compound & space group & method & calculated energy gap including spin-orbit interaction [eV] \\
\hline
YHfSb & P4/nmm, no. 129 & r2SCAN+rVV10 & 0.00 \\
ordered GaSb$_{0.125}$As$_{0.875}$ & F$\bar{4}$3m, no. 216 & HSE06 & 0.77 \\
Ca$_{2}$Rh$_{3}$CuSn$_{4}$ & P$\bar{4}$m2, no. 115 & r2SCAN & 0.00 \\
La8Rh2Ir3 & C2/m & r2SCAN & 0.00 \\